First-principles data

With DFT-PBE, we obtain for tetragonal Zr3SnO8 [No. 121] an energy of mixing from SnO2 and ZrO2 in the P42/nmc structure of -9.705 meV/atom.